{"formula": "rhombohedral FeNiTi2O6", "sg": "R3", "xc": "PBE", "magnetization M [μB per atom]": 0.44}